Computed values

According to r²SCAN, Au3Sb2 (#164) has a principal EFG component V_zz at the Sb site of -2.51 ×10²¹ V/m², a Sb quadrupolar asymmetry parameter η_Q of 0.00, an absolute value of the nuclear quadrupole coupling constant of antimony of 32.9 MHz and a highest zero-field quadrupole resonance frequency of the Sb nuclei of 9.88 MHz.

According to r²SCAN, GaNiMnCr (#216) has an on-site magnetic moment m_Cr of -2.66 Bohr magnetons, an on-site magnetic moment m_Mn of 3.64 Bohr magnetons, an on-site magnetic moment m_Ni of 0.61 Bohr magnetons and an on-site magnetic moment m_Ga of 0.03 Bohr magnetons.

According to r²SCAN shifted to the HSE06 gap, NbLiO3 (#12) has a direct absorption onset at α = 1 μm⁻¹ of 5.29 eV, a calculated energy difference ΔE (absorption onset minus band gap) of 0.13 eV, a direct absorption onset at α = 10 μm⁻¹ of 5.49 eV, an α at 589 nm (direct transitions only) of 0.00 per μm and a limiting efficiency of a 0.5-micrometre-thick solar cell based on the direct absorption spectrum of 0.0 %.

At the r²SCAN+U level, Mn2Al4Si5O18 (Cccm) shows a CBM effective mass of 0.57 m_e.

At the r²SCAN level, Cu3PdCa2Sb4 (#115) shows a distance between the nearest copper and antimony atoms of 2.51 Å, a distance between the nearest palladium and antimony atoms of 2.67 Å and a distance between the nearest calcium and antimony atoms of 3.34 Å.

At the r²SCAN level, In5Ag (#123) shows a σ_abs/V for a small spherical nanoparticle in water at λ = 400–700 nm of 4.2 μm²/μm³ and a σ_abs/V for a small spherical nanoparticle in water at λ = 700–1350 nm of 1.0 μm²/μm³.

According to r²SCAN+rVV10, PdCsTe (#12) has a ⟨V_Bader⟩(Cs) of 39.4 Å³, a ⟨V_Bader⟩(Pd) of 24.2 Å³ and a ⟨V_Bader⟩(Te) of 42.0 Å³.

At the r²SCAN level, BiIn2Au3 (#63) shows an absolute value of the nuclear quadrupole coupling constant of bismuth of 159 MHz and a highest zero-field quadrupole resonance frequency of the Bi nuclei of 26.4 MHz.

At the r²SCAN level, Ga4Pt3Ca2Ge (#115) shows a principal EFG component V_zz at the Ca site of 1.57 ×10²¹ V/m², a Ca quadrupolar asymmetry parameter η_Q of 0.40, an absolute value of the nuclear quadrupole coupling constant of calcium of 1.55 MHz, a highest zero-field quadrupole resonance frequency of the Ca nuclei of 0.327 MHz, a principal EFG component V_zz at the Ge site of -10.7 ×10²¹ V/m² and a Ge quadrupolar asymmetry parameter η_Q of 0.00.

At the r²SCAN+rVV10 level, C20H14F4O4 (#2) shows an E_hull of 294 meV per atom, a cohesive energy of the solid of 5.18 eV atom⁻¹ and a density ρ of 1.61 g cm⁻³.

At the r²SCAN level, Al3ZrSc12 (#123) shows a calculated band-gap energy of 0.00 eV.

According to r²SCAN, Rh2HfLa (#123) has a reflectance trough wavelength of 410 nm and a reflectivity at the dip wavelength of 39 %.

According to r²SCAN, NaLa2OsO6 (P21/c) has an elastic stiffness constant C11 of 187 GPa, an elastic stiffness constant C12 of 96.8 GPa, an elastic stiffness constant C13 of 74.7 GPa, an elastic stiffness constant C22 of 164 GPa, an elastic stiffness constant C23 of 77.5 GPa and an elastic stiffness constant C33 of 196 GPa.

According to r²SCAN, SrCuF6 (P-1) has an elastic stiffness constant C45 of -3.2 GPa, an elastic stiffness constant C46 of -5.8 GPa and an elastic stiffness constant C56 of 12.8 GPa.

At the r²SCAN level, CdBO3H (#14) shows a volume per atom of 10.1 A^3/atom.

According to r²SCAN, BaBON (#14) has a r2SCAN band gap before spin-orbit correction of 3.20 eV.

According to r²SCAN+rVV10, YCaBa2Te4 (#10) has a distance between the nearest yttrium and tellurium atoms of 3.13 Å, a distance between the nearest calcium and tellurium atoms of 3.18 Å and a distance between the nearest barium and tellurium atoms of 3.42 Å.

At the r²SCAN+rVV10 level, UCuCsTe4 (#11) shows a ⟨V_Bader⟩(Cs) of 38.0 Å³, a ⟨V_Bader⟩(Cu) of 15.3 Å³, a ⟨V_Bader⟩(U) of 21.9 Å³ and a ⟨V_Bader⟩(Te) of 39.4 Å³.

According to r²SCAN, Ga5Cu2Y (#71) has a DOS at the Fermi level of 0.24 per eV per atom.

According to r²SCAN, LaY4Cu5 (P4/mmm) has a reflectance trough wavelength of 480 nm and a reflectivity at the dip wavelength of 38 %.

According to r²SCAN+U+rVV10, TlAg2MnBr6 (R3) has a volume per atom of 28.3 A^3/atom.

According to r²SCAN, Pt2V4CN (#164) has a bandwidth of hyperbolic dispersion of 0.00 eV and a mean imaginary dielectric constant ε₂ due to interband transitions at wavelengths of 800 to 2500 nm of 47.

At the r²SCAN level, SnSr3Br4F4 (#99) shows a volume per atom of 21.9 A^3/atom.

At the r²SCAN level, Ir5MoTi6 (#65) shows a volume per atom of 14.9 A^3/atom.